{"formula": "interstitial H in amorphous In2O3", "case": "180-atom sample no. 4", "xc": "HSE06 (relaxed in HSE06)", "remark": "a learned potential made the glass; not checked against measurements; the RPA puts such levels lower in energy", "charge transition level ε(+1/-1) below the CBM using the lowest-energy site of each charge state (-1 state restricted to the hydride) [eV]": -1.14, "depth of the thermodynamic transition level ε(+1/-1) below the CBM, using the most stable site for each charge [eV]": -0.82}
{"formula": "F on O's site in amorphous In-Zn oxide (In:Zn = 1:3)", "case": "at an O site originally bonded to Zn at 1.95 Å, Zn at 1.99 Å, Zn at 2.04 Å, In at 2.08 Å", "xc": "HSE", "remark": "a learned potential made the glass; not checked against measurements; one site in one model; may include the glass's own relaxation; the ion has left its site, so it's more like an interstitial near a neutral vacancy", "(1+/1-) defect level below the bottom of the conduction band [eV]": -0.62}